Relaxed structures from a DFT study of these cases:
- a (001) superlattice of anatase TiO2 and GeO2; 2 and 1 cation planes in turn, stress-free
- rutile GeO2; stress-free

They can include metastable forms, forms that only their symmetry keeps from distorting, and reference structures, such as a clean host or a free molecule. Many lattices were held, and may come from another functional. Learned potentials proposed many of the starting structures, and made any amorphous part.

A crystal, started in the anatase structure (GeTi2O6), relaxed in PBEsol with the lattice free:
{"group": "C2/c", "cell": {"a": 5.25, "b": 5.25, "c": 14.714, "beta": 99.1}, "sites": [["Ge", "4e", 0, 0.139, 0.25], ["O", "8f", 0.0568, 0.1402, 0.3803], ["O", "8f", 0.0766, 0.3495, 0.9482], ["O", "8f", 0.2375, 0.3891, 0.2216], ["Ti", "8f", 0.1763, 0.3889, 0.0843]]}

A crystal, started in the anatase structure (GeTi2O6), relaxed in r2SCAN+rVV10 with the lattice free:
{"group": "C2/c", "cell": {"a": 5.259, "b": 5.259, "c": 14.626, "beta": 99.8}, "sites": [["Ge", "4e", 0, 0.1319, 0.25], ["O", "8f", 0.0613, 0.1323, 0.3808], ["O", "8f", 0.0878, 0.3631, 0.9466], ["O", "8f", 0.2375, 0.3819, 0.2235], ["Ti", "8f", 0.172, 0.3817, 0.085]]}

A crystal, started in the anatase structure (GeTi2O6), relaxed in LDA with the lattice free:
{"group": "C2/c", "cell": {"a": 5.199, "b": 5.199, "c": 14.6, "beta": 98.68}, "sites": [["Ge", "4e", 0, 0.1438, 0.25], ["O", "8f", 0.0539, 0.1453, 0.3801], ["O", "8f", 0.0692, 0.3408, 0.9491], ["O", "8f", 0.238, 0.3939, 0.2216], ["Ti", "8f", 0.1794, 0.3938, 0.084]]}
